Simulation summary

* clean Mo(110) surface, reaction [C5H13O2Si]* + Ru(tmm)(CO)3 → [C5H13O2Si]Ru(tmm)(CO)2* + CO (Ru(tmm)(CO)3 = tricarbonyl(trimethylenemethane)ruthenium) at a full inhibitor layer of trimethoxy(propyl)silane (bound by Si(nPr)(OMe)3 → SiC5H13O2* + CH2O* + ½ H2; 2.0 per nm²), 1.54 nm² supercell: r2SCAN+rVV10 (remark: not checked against measurements; from a constrained structure, not a true saddle) energy of the transition state with respect to the separated reactants 1.50 eV, activation energy from the adsorbed state 2.19 eV
* (100) HfF4 surface, reaction HfBr* + F* + HBr(g) → HfBr2* + HF(g) at a top Hf atom (originally bonded to 6 F), 1.52 nm² surface cell: ωB97M-V//r2SCAN+rVV10 (remark: not checked against measurements; a state may be metastable) ligand uptake energy (negative = exothermic) 0.33 eV